We ran ωB97X-D3(BJ) on the reactant complex (RC) of the protolysis ScBr3(g) + CH3SH(g) → Sc(CH3S)Br2(g) + HBr(g) (singlet) and found that its scissile Sc–Br bond distance is 2.44 Å, its MBO(Sc–Br) for the bond broken during the reaction is 1.02, its scissile H–S bond distance is 1.35 Å, its MBO(H–S) for the bond broken during the reaction is 0.94, its Sc–S separation for the bond created by the reaction is 2.60 Å and its Mayer bond order for the scandium–sulfur bond established in the course of the reaction is 0.53.
When the gas-phase ligand exchange via proton transfer ScBr3 + (CH3)2NNH2 → Sc(CH3N(CH3)NH)Br2 + HBr is calculated with ωB97X-D3(BJ), the distance between the Sc and Br atoms of the reacting bond in the first reactant is 2.41 Å, the Sc–Br Mayer bond order in the first reactant (reacting bond) is 1.12, the Sc Hirshfeld charge (first reactant) is 0.59 e, the R_H–N (reacting bond in reactant 2) is 1.01 Å and the Mayer bond order (MBO) of the reactive H–N bond in the second reactant is 0.99.
We ran ωB97X-D3(BJ) on the gas-phase insertion reaction of GeH2 with ScBr3 giving Sc(GeH2Br)Br2 and found that its distance between the Sc and Br atoms of the reacting bond in the first reactant is 2.41 Å, its Sc–Br Mayer bond order in the first reactant (reacting bond) is 1.12 and its Sc Hirshfeld charge (first reactant) is 0.59 e.
We ran ωB97X-D3(BJ) on the transition state of the gas-phase abstraction ScBr3 + CH3 → ScBr2 + CH3Br (doublet path) and found that its breaking Sc–Br bond length is 2.45 Å, its MBO of the breaking Sc–Br bond is 0.97, its r_C–Br (forming bond) is 2.26 Å and its MBO(C···Br) for the bond being formed is 0.52.